Simulation summary

MACE-MPA-0 (machine-learned potential) gives rock-salt PbTe [Fm-3m] a G_H of 20.38 GPa, a Young's modulus (Voigt–Reuss–Hill average) of 51.97 GPa, an elastic modulus C11 of 91.38 GPa, an elastic modulus C12 of 12.10 GPa, an elastic modulus C44 of 12.61 GPa and a Voigt-Reuss-Hill Poisson ratio ν_VRH of 0.275. When it is measured, the shear modulus is 21.1 GPa (300 K, from measured sound speeds, ultrasonic pulse-echo), the Young's modulus is 56 GPa (cubic, polycrystal, 293 K), the C11 is 104 GPa (ultrasound velocity), the C12 is 7.7 GPa (altaite, 298 K), the C44 is 13 GPa (302 K, ultrasonic pulse-echo) and the Poisson's ratio is 0.26. PET-MAD-S 1.6 (machine-learned potential) predicts that ZnGeAsP [I212121, No. 24] has a G_H of 42.91 GPa, a Young's modulus (Voigt–Reuss–Hill average) of 106.9 GPa, a Voigt-Reuss-Hill Poisson ratio ν_VRH of 0.245, a polycrystalline longitudinal elastic wave velocity v_l of 5.167 km/s, a transverse wave speed c_T in a polycrystalline solid of 3.001 km/s and a θ_D from elastic constants of 357.9 K. PET-OMat-S+D3(BJ) (machine-learned potential) gives Cs2Ge2I3Br3 [Cm] a G_H of 7.54 GPa, a Young's modulus (Voigt–Reuss–Hill average) of 19.19 GPa and a highest zone-center phonon frequency of the computed cell of 187.7 cm-1. SevenNet-l3i5 (machine-learned potential) predicts that Te3Se5 [Pm-3m] has a G_H of 4.65 GPa, a Young's modulus (Voigt–Reuss–Hill average) of 13.66 GPa, an elastic modulus C11 of 76.04 GPa, an elastic modulus C12 of 69.22 GPa, an elastic modulus C44 of 5.73 GPa and a highest zone-center phonon frequency of the computed cell of 136.6 cm-1. PBE gives Cd2BaCTe [P3m1, No. 156] (remark: doubtful) a G_H of 20.30 GPa, a Young's modulus (Voigt–Reuss–Hill average) of 52.73 GPa, an elastic modulus C11 of 63.69 GPa, an elastic modulus C12 of 34.94 GPa, an elastic modulus C13 of 28.63 GPa and an elastic modulus C33 of 81.95 GPa. PBEsol predicts that Sc3LiNa2N3Cl3 [Cm, No. 8] has a G_H of 40.46 GPa, a Young's modulus (Voigt–Reuss–Hill average) of 100.5 GPa, a highest zone-center phonon frequency of the computed cell of 571.6 cm-1, an E_mix (ref. NaScNCl and LiScNCl, both R3m) of 1.065 meV atom⁻¹, a Voigt-Reuss-Hill Poisson ratio ν_VRH of 0.242 and a polycrystalline longitudinal elastic wave velocity v_l of 6.264 km/s. EAM (force field) predicts that WMo6 [C2/m] has a G_H of 129.2 GPa, a Young's modulus (Voigt–Reuss–Hill average) of 335.4 GPa, a Voigt-Reuss-Hill Poisson ratio ν_VRH of 0.298, a polycrystalline longitudinal elastic wave velocity v_l of 6.257 km/s, a transverse wave speed c_T in a polycrystalline solid of 3.355 km/s and a θ_D from elastic constants of 445.5 K. PBE predicts that ordered Sc0.25In0.5Al0.25N [Pmmm, No. 47] has a G_H of 108.8 GPa, a Young's modulus (Voigt–Reuss–Hill average) of 273.2 GPa and a highest zone-center phonon frequency of the computed cell of 614.0 cm-1. SevenNet-0 (machine-learned potential) gives In6P3Sb2As [Cm] a G_H of 14.46 GPa, a Young's modulus (Voigt–Reuss–Hill average) of 38.84 GPa, a Voigt-Reuss-Hill Poisson ratio ν_VRH of 0.343, an empirical Vickers hardness estimate of 2.184 GPa, a polycrystalline longitudinal elastic wave velocity v_l of 3.460 km/s and a transverse wave speed c_T in a polycrystalline solid of 1.693 km/s. PBEsol gives Si3GeCSn [P1, No. 1] a G_H of 63.27 GPa, a Young's modulus (Voigt–Reuss–Hill average) of 156.0 GPa, a highest zone-center phonon frequency of the computed cell of 743.7 cm-1 and an E_mix (ref. Si3Ge2Sn and Si3C2Sn, both Cm) of -5.269 meV atom⁻¹. SevenNet-0 (machine-learned potential) predicts that ordered InP0.8As0.2 [Imm2, No. 44] has a G_H of 26.88 GPa, a Young's modulus (Voigt–Reuss–Hill average) of 69.31 GPa, a Voigt-Reuss-Hill Poisson ratio ν_VRH of 0.289, an empirical Vickers hardness estimate of 4.059 GPa, a polycrystalline longitudinal elastic wave velocity v_l of 4.360 km/s and a transverse wave speed c_T in a polycrystalline solid of 2.374 km/s. SevenNet-l3i5 (machine-learned potential) gives ScNbSi4 [Amm2] a G_H of 60.93 GPa and a Young's modulus (Voigt–Reuss–Hill average) of 159.0 GPa. PBEsol gives GaAlO3 [R-3, No. 148] a G_H of 117.2 GPa, a Young's modulus (Voigt–Reuss–Hill average) of 300.6 GPa, an elastic modulus C11 of 422.5 GPa, an elastic modulus C12 of 166.5 GPa, an elastic modulus C13 of 125.4 GPa and an elastic modulus C33 of 398.4 GPa. PBEsol gives Zr4Lu3LaO14 [R-3m, No. 166] a G_H of 90.86 GPa, a Young's modulus (Voigt–Reuss–Hill average) of 232.5 GPa and a highest zone-center phonon frequency of the computed cell of 770.9 cm-1. Stillinger-Weber (force field) predicts that Zn2CdSSe2 [Cm, No. 8] has a G_H of 33.41 GPa, a Young's modulus (Voigt–Reuss–Hill average) of 86.48 GPa, a Voigt-Reuss-Hill Poisson ratio ν_VRH of 0.294, a polycrystalline longitudinal elastic wave velocity v_l of 4.726 km/s, a transverse wave speed c_T in a polycrystalline solid of 2.551 km/s and a θ_D from elastic constants of 296.6 K. PET-OMAD-S (machine-learned potential) predicts that In2Al2GaAs4Sb [Cm] has a G_H of 28.66 GPa, a Young's modulus (Voigt–Reuss–Hill average) of 73.59 GPa, a highest zone-center phonon frequency of the computed cell of 341.1 cm-1, an E_mix (ref. In2Ga3As4Sb and In2Al3As4Sb, both Cm) of 7.198 meV atom⁻¹, a Voigt-Reuss-Hill Poisson ratio ν_VRH of 0.284 and an empirical Vickers hardness estimate of 4.328 GPa. MACE-MPA-0 (machine-learned potential) predicts that HfGeO4 [P2/c, No. 13] has a G_H of 56.30 GPa, a Young's modulus (Voigt–Reuss–Hill average) of 151.7 GPa, a highest zone-center phonon frequency of the computed cell of 783.8 cm-1, a Voigt-Reuss-Hill Poisson ratio ν_VRH of 0.347, a polycrystalline longitudinal elastic wave velocity v_l of 5.854 km/s and a transverse wave speed c_T in a polycrystalline solid of 2.834 km/s. PBE predicts that TaLuO4 [I41/amd, No. 141] has a G_H of 35.72 GPa, a Young's modulus (Voigt–Reuss–Hill average) of 98.46 GPa, an elastic modulus C11 of 240.7 GPa, an elastic modulus C12 of 71.50 GPa, an elastic modulus C13 of 85.93 GPa and an elastic modulus C33 of 246.9 GPa. MACE-MPA-0 (machine-learned potential) gives WHfTe8 [P422, No. 89] a G_H of 23.40 GPa, a Young's modulus (Voigt–Reuss–Hill average) of 57.75 GPa, an elastic modulus C11 of 74.59 GPa, an elastic modulus C12 of 25.48 GPa, an elastic modulus C13 of 10.97 GPa and an elastic modulus C33 of 81.78 GPa. PET-MAD-S 1.6+D3(BJ) (machine-learned potential) gives zinc blende CdSe [F-43m, No. 216] a G_H of 14.57 GPa, a Young's modulus (Voigt–Reuss–Hill average) of 39.87 GPa, an elastic modulus C11 of 61.47 GPa, an elastic modulus C12 of 44.89 GPa, an elastic modulus C44 of 21.25 GPa and a Voigt-Reuss-Hill Poisson ratio ν_VRH of 0.368. Measurements on CdSe (F-43m) find a Young's modulus of 53 GPa (film, on GaSb (211)B substrate, nanoindentation). Measurements on CdSe (P63mc) find a shear modulus of 15.3 GPa and a Poisson's ratio of 0.37. EAM (force field) gives NiCoFe2 [P4/mmm, No. 123] a G_H of 54.22 GPa, a Young's modulus (Voigt–Reuss–Hill average) of 145.8 GPa, an elastic modulus C11 of 177.3 GPa, an elastic modulus C12 of 145.8 GPa, an elastic modulus C13 of 146.4 GPa and an elastic modulus C33 of 177.9 GPa. PET-MAD-S 1.6 (machine-learned potential) predicts that V2TiC3 [Immm, No. 71] has a G_H of 165.9 GPa, a Young's modulus (Voigt–Reuss–Hill average) of 402.3 GPa, a highest zone-center phonon frequency of the computed cell of 693.8 cm-1, an E_mix (ref. TiC and VC, both Fm-3m) of -1.488 meV atom⁻¹, a Voigt-Reuss-Hill Poisson ratio ν_VRH of 0.212 and a polycrystalline longitudinal elastic wave velocity v_l of 9.070 km/s. MACE-MPA-0 (machine-learned potential) gives Ba2SrCa15 [C2/m] a G_H of 7.03 GPa, a Young's modulus (Voigt–Reuss–Hill average) of 18.37 GPa, a highest zone-center phonon frequency of the computed cell of 138.1 cm-1, an E_mix (ref. SrCa5 and BaCa5, both C2/m) of -0.215 meV atom⁻¹, a Voigt-Reuss-Hill Poisson ratio ν_VRH of 0.306 and a polycrystalline longitudinal elastic wave velocity v_l of 3.571 km/s. MACE-MPA-0 (machine-learned potential) predicts that ordered Rb1.5K0.5HgO2 [Amm2, No. 38] has a G_H of 13.35 GPa, a Young's modulus (Voigt–Reuss–Hill average) of 34.68 GPa, a highest zone-center phonon frequency of the computed cell of 615.8 cm-1, an E_mix (ref. K2HgO2 and Rb2HgO2, both I4/mmm) of 4.917 meV atom⁻¹, a Voigt-Reuss-Hill Poisson ratio ν_VRH of 0.299 and a polycrystalline longitudinal elastic wave velocity v_l of 3.035 km/s. MACE-MPA-0 (machine-learned potential) gives PdCo3 [Imm2, No. 44] a G_H of 85.42 GPa, a Young's modulus (Voigt–Reuss–Hill average) of 222.2 GPa, a Voigt-Reuss-Hill Poisson ratio ν_VRH of 0.301, a polycrystalline longitudinal elastic wave velocity v_l of 5.575 km/s, a transverse wave speed c_T in a polycrystalline solid of 2.975 km/s and a θ_D from elastic constants of 430.0 K. PBE predicts that Nb2MgPbSr2O9 [P-3m1, No. 164] has a G_H of 74.84 GPa, a Young's modulus (Voigt–Reuss–Hill average) of 189.6 GPa, an elastic modulus C11 of 239.2 GPa, an elastic modulus C12 of 85.92 GPa, an elastic modulus C13 of 80.88 GPa and an elastic modulus C33 of 243.9 GPa. MACE-MPA-0+D3(BJ) (machine-learned potential) gives ordered Si1.5Ge0.5N2O [P1, No. 1] a G_H of 79.10 GPa, a Young's modulus (Voigt–Reuss–Hill average) of 187.0 GPa and an E_mix (ref. Si2N2O and Ge2N2O, both Cmc21) of 2.364 meV atom⁻¹. MACE-MPA-0+D3(BJ) (machine-learned potential) predicts that ordered InSe0.75S0.25 [C2/m, No. 12] has a G_H of 15.25 GPa and a Young's modulus (Voigt–Reuss–Hill average) of 39.32 GPa. PET-OMat-S (machine-learned potential) gives ordered Al2.5Ga0.5N2P [P31m, No. 157] a G_H of 76.24 GPa, a Young's modulus (Voigt–Reuss–Hill average) of 191.4 GPa, an elastic modulus C11 of 238.5 GPa, an elastic modulus C12 of 82.28 GPa, an elastic modulus C13 of 68.21 GPa and an elastic modulus C33 of 258.2 GPa. PET-OMat-S (machine-learned potential) predicts that LaCu3Pt2 [P6/mmm] has a G_H of 46.97 GPa, a Young's modulus (Voigt–Reuss–Hill average) of 125.3 GPa, an elastic modulus C11 of 179.4 GPa, an elastic modulus C12 of 101.5 GPa, an elastic modulus C13 of 86.49 GPa and an elastic modulus C33 of 229.8 GPa. MACE-MPA-0 (machine-learned potential) gives ordered Na2MgSe0.5S1.5 [Fmm2, No. 42] a G_H of 13.65 GPa, a Young's modulus (Voigt–Reuss–Hill average) of 35.18 GPa, a highest zone-center phonon frequency of the computed cell of 298.9 cm-1, an E_mix (ref. Na2MgSe2 and Na2MgS2, both P-4m2) of 1.898 meV atom⁻¹, a Voigt-Reuss-Hill Poisson ratio ν_VRH of 0.288 and a polycrystalline longitudinal elastic wave velocity v_l of 4.817 km/s. PET-MAD-S 1.6 (machine-learned potential) gives Si2SnC [P31m] a G_H of 69.45 GPa, a Young's modulus (Voigt–Reuss–Hill average) of 172.6 GPa, an elastic modulus C11 of 207.4 GPa, an elastic modulus C12 of 64.00 GPa, an elastic modulus C13 of 56.58 GPa and an elastic modulus C33 of 236.1 GPa.